| compound | symmetry | functional | result |
|---|---|---|---|
| hexagonal SnZnBa | No. 194 | DFT (r2SCAN) | minimum Zn–Sn interatomic distance 2.71 Å; minimum Ba–Zn interatomic distance 3.68 Å |
| Ca2Rh3PdSn4 | P-4m2 | DFT (r2SCAN) | plasma energy ħω_p 4.07 eV; rms Fermi velocity ⟨v_F²⟩^(1/2) 4.49 ×10⁵ m/s; figure of merit ρ_0λ 14.2 ×10⁻¹⁶ Ω m²; smallest principal plasma frequency 3.11 eV; Drude plasma energy (maximum over directions) 4.47 eV; ρ_0λ along the best axis 11.7 ×10⁻¹⁶ Ω m² |